Compound, Case, Method, Remark, Reaction enthalpy at 298 K [kJ/mol]
the gas-phase reaction CH3CH(CH3)OH → CH3CHCH2 + H2O, -, r2SCAN-D4//PBE0-D3(BJ), not checked against measurements, 61.2
gas-phase reaction cyclo[C(CH2CH3)(SiCl3)CHCHCHCH] → cyclo[C(CHCH3)CHCHCHCH] + SiHCl3, -, ωB97M(2)//PBE0-D3(BJ), not checked against measurements, 124.6
gas-phase reaction MoO2Br2 + Si(OH)(OSiH3)3 → MoO2(OSi(OSiH3)3)Br + HBr, second reactant: a molecular model of a lone silanol; surface modeled: silica, PBE0-D3(BJ)//ωB97X-D3(BJ), not checked against measurements, 6.6
gas-phase reaction Pb(OiPr)2 → Pb(OH)(OiPr) + propene, -, CCSD(T)//PBE0-D3(BJ), not checked against measurements, 57.9